Calculated properties

| compound | space group | system | theory | remark | calculated E$_g$ [eV] |
|---|---|---|---|---|---|
| Er1 O8 Rb3 V2 | P-3m1 | +2.4% (11-20) biaxial strain, out-of-plane dimension fixed | HSE06 hybrid DFT | not the ground state | 4.95 |
| Ba2 Cu2 F2 P1 Sb1 | P4mm | - | vdW-DF-cx | - | 0.00 |
| LuPd4 | I4/m | - | DFT (PBEsol) | - | 0.00 |
| Sc4SbS2 | Cmcm | -3% biaxial strain in the (001) plane | HSE06 hybrid DFT | - | 0.00 |